| Crystal | Symmetry | System | Functional | Work function [eV] |
|---|---|---|---|---|
| HfTiSi4 | Amm2 | (010) surface, 7.2 Å film | DFT-PBEsol | 4.55 |
| TiMoGe₂(010) surface | P6̄m2 | 9.1 Å slab | DFT-PBE | 3.97 |